First-principles data

KSbCl6 [Fm-3m] / r2SCAN+rVV10 / net spin moment: 0.00 Bohr magnetons per atom
Ag3Cs2Se2Cl [R-3m] / PBE / net spin moment: 0.00 Bohr magnetons per atom